{"compound": "Hf2B3", "space_group": "Cmcm", "method": "r2SCAN", "bulk modulus [GPa]": 231}
{"compound": "Ag8Hg3AuGe4Te8S8", "space_group": "P1", "method": "r²SCAN+rVV10", "bulk modulus [GPa]": 42}
{"compound": "SrZn(CO3)2", "space_group": "R-3", "method": "r2SCAN", "bulk modulus [GPa]": 96}
{"compound": "Sn11OsO24", "space_group": "Pmmm", "method": "r2SCAN", "bulk modulus [GPa]": 213}